Calculated properties

With PET-OMat-S (machine-learned potential), we obtain for tetragonal Ag2PtTi (space group P4/mmm, no. 123) an enthalpy of formation of -0.12 eV atom⁻¹. With DFT-PBEsol, we obtain for tetragonal FeV4Zn (space group P4/mmm, no. 123) a calculated electronic band gap of 0.00 eV. With DFT-r2SCAN, we obtain for orthorhombic Mg3O4V (space group Cmmm, no. 65) a net magnetization of 0.00 μB/atom. Calculations on tetragonal BaLaO6Ti2 (space group P4/mmm, no. 123) with DFT-r2SCAN yield a cell parameter a of 3.974 angstrom, a cell length c of 7.907 angstrom, a density of 6.222 g/cm3 and a mean nearest-neighbour (NN) spacing of 2.134 angstrom. Calculations on wurtzite InSb (pressurized to 1 GPa) with r2SCAN+D3(BJ) (remark: doubtful: it includes the strain energy of another functional's geometry) yield an enthalpy difference with respect to the B1 phase of -113.0 meV/atom. Calculations on trigonal Ni2RuSi5Ti (space group P3m1, no. 156) with PET-OMat-S (machine-learned potential) (remark: without LO-TO splitting) yield an ω_max(Γ) of 350 1/cm. With DFT-PBEsol, we obtain for Mg2RuFeO6 (space group R3) (R3 order with 54% unlike pairs) (remark: doubtful) a max. atomic spin moment m_s of 3.699 Bohr magnetons and an E_rel (reference: R3 ordering, 100% unlike pairs) of 21.42 meV/atom. With MS-PBEl, we obtain for orthorhombic CoNbRu3Ta3 (space group Amm2, no. 38) (+4.5% shear, axes [100] and [001]) (remark: doubtful: the average over energy may be far from the value at the Fermi level itself, and can even change the other way) a density of states N(E) averaged over approximately E_F ± 0.2 eV of 0.832 states/eV per atom.